Simulation summary

Compound	Symmetry	Theory	Result
Cs2Ni3VF12	R-3m	r2SCAN+U	distance between the nearest vanadium and fluorine atoms 1.84 Å; distance between the nearest nickel and fluorine atoms 1.97 Å; distance between the nearest cesium and fluorine atoms 3.03 Å
CoIrCuGe	F4̄3m	DFT (r2SCAN)	abs(m_spin) on Co (SOC) 1.45 Bohr magnetons